Compound & Symmetry & Case & Functional & Remark & Result \\
\hline
hexagonal Hf6VSiC4 & P-6m2 & using the Ti6VSiC4 cell parameters & r2SCAN & - & average nearest-neighbour interatomic distance 2.249 Å; mean radius of the first coordination shell around the hafnium site 2.184 Å \\
orthorhombic NaCoO2 & Pmmn & [001] axis strained uniaxially by +2% & PBEsol & - & largest on-site spin moment 1.526 Bohr magnetons \\
Pb2GeSi & R3m & - & PBE & - & V/N 32.0 Å³/atom \\
tetragonal MnFePtNi5 & P4/mmm & - & MACE-MPA-0 (machine-learned potential) & - & elastic stiffness constant C44 127.2 GPa; Poisson's ratio ν_H in the Hill approximation 0.293; longitudinal wave speed c_L in a polycrystal 5.603 km/s; v_t (polycrystal) 3.033 km/s; θ_D from elastic constants 440.3 K \\
In3PAsSb & Imm2 & +1.5% biaxial strain in the (001) plane, other dimensions held & PBE & - & average nearest-neighbour interatomic distance 2.702 Å; shortest As–neighbor distance in the first coordination shell 2.709 Å; distance from arsenic to the furthest atom in its first coordination sphere 2.712 Å \\
orthorhombic EuCoAl4 & Pmma & - & PBE+U & - & largest on-site spin moment 6.710 Bohr magnetons \\
Cs3Rb & Fm-3m & - & PW91 & - & N(E) within ~0.2 eV of E_F 0.747 states/eV per atom; Fermi-surface average of v_F 5.752 10⁵ m/s \\
trigonal NiCuIn & P3m1 & - & MACE-MPA-0 (machine-learned potential) & - & lowest zone-center optical phonon frequency (negative if imaginary) 50.81 1/cm \\
orthorhombic Ba3HfZr2O9 & Cmmm & -0.5% (001) biaxial strain & PBE & - & cell length a 5.944 Å; b-axis lattice constant 17.83 Å; unit-cell parameter c 4.236 Å; crystallographic density D_x 6.782 g/cm³; average nearest-neighbour interatomic distance 2.274 Å; shortest O–neighbor distance in the first coordination shell 2.088 Å \\
tetragonal RuAg & P4/mmm & - & PW91 & - & N(E) within ~0.2 eV of E_F 1.429 states/eV per atom; Fermi-surface average of v_F 3.520 10⁵ m/s; spin polarization around the Fermi energy 11.02 % \\
cubic NbC & F-43m & - & PBE & - & N(E) within ~0.2 eV of E_F 0.488 states/eV per atom; Fermi-surface average of v_F 5.418 10⁵ m/s \\
orthorhombic TiTaO4 & Cmmm & - & r2SCAN & - & N(E) within ~0.2 eV of E_F 0.458 states/eV per atom; spin polarization around the Fermi energy 75.44 %; largest on-site spin moment 0.448 Bohr magnetons \\
orthorhombic LiCuNiF4 & Imma & - & PBE+U & - & calculated band gap on the k-point mesh, which may exceed the true gap (0 if below 0.1 eV) 0.25 eV \\
hexagonal WMoSe4 & P-6m2 & - & LDA & - & hole effective mass m_h* harmonically averaged over directions 0.887 m0 \\
tetragonal Sr2BiNbO6 & I4/m & - & PBEsol & - & V/N 14.6 Å³/atom \\
CuAu-ordered InGaSb2 & - & - & PET-MAD-S 1.6 (machine-learned potential) & - & B_0 44 GPa \\
monoclinic Nb3IrSi4 & Pm & - & PBEsol & - & V/N 14.8 Å³/atom \\
orthorhombic Nb2WMo & Pmm2 & at 12 gigapascals & WC & - & N(E) within ~0.2 eV of E_F 0.548 states/eV per atom \\
trigonal B4N3P & P3m1 & - & r2SCAN & - & V/N 7.2 Å³/atom \\
trigonal Pd3Fe2Ge4O14 & P321 & - & PBE+U & - & largest on-site spin moment 4.140 Bohr magnetons \\
tetragonal Ca3Hf3Cd2C2 & P-4m2 & - & PET-MAD-S 1.6 (machine-learned potential) & without LO-TO splitting & highest phonon wavenumber at q = 0 (without LO–TO splitting) 604 1/cm \\
CsCl-type AgF & - & - & vdW-DF-cx & doubtful & N(E) within ~0.2 eV of E_F 0.126 states/eV per atom \\
orthorhombic Nb2C & Pnma & +2.25% (001) biaxial strain & revTPSS & - & N(E) within ~0.4 eV of E_F 0.469 states/eV per atom \\
Cu2InAlO4 & C2/m & +1% biaxial strain in the (001) plane & r2SCAN & doubtful & hole effective mass m_h* harmonically averaged over directions 2.936 m0 \\